First-principles data

Formula, Symmetry, Method, Remark, "Energy of mixing ΔE_mix (reference states: SiO₂ and GeO₂, both in space group P41212) [meV atom⁻¹]"
SiGeO4, C2221, SCAN, doubtful: it includes the strain energy of another functional's geometry, 13.36